DFT results

formula  space group  system  method  Al-site substitutional solution enthalpy of Sb [eV]  solution energy of Sb on the Al site at saturation [eV]  volume change per Sb atom substituting for Al [Å^3]  Sb–vacancy binding energy for Sb on the Al site [eV]
beta1-Cu3Al  Fm-3m  dilute Sb solute  r2SCAN  0.96  0.96  9.2  0.30